Calculated properties

With r2SCAN meta-GGA, we obtain for VPd2 on SiGe(001) an areal energy density of the interface of -0.50 J/m². With r2SCAN meta-GGA, we obtain for Ni3B/GaAs(110) an areal energy density of the interface of 1.00 J/m².